| crystal | symmetry | case | theory | result |
|---|---|---|---|---|
| inverse Heusler Mn2RuSn | F-43m | -1.5% biaxial strain in the (111) plane | r2SCAN | a-axis lattice constant 6.268 Å; mass per unit volume 8.896 g cm⁻³; nearest-neighbor distance averaged over all atoms 2.696 Å; d_min(Sn–first shell) 2.704 Å; largest Sn–ligand distance in the first coordination shell 2.745 Å; (111) out-of-plane strain 0.948 % |
| Mo2Ru3RhSi2 | I4mm | - | r²SCAN+SOC | enthalpy of formation -0.43 eV per atom |